DFT results

Sc at the Σ11 (113)[1-10] symmetric tilt grain boundary in fcc Ir, one solute atom per 0.86 nm² by DFT-r2SCAN (remark: not checked against measurements) -> E_seg^FS (substitutional site in bulk Ir → most stable site on either fracture surface, negative = bound) -0.94 eV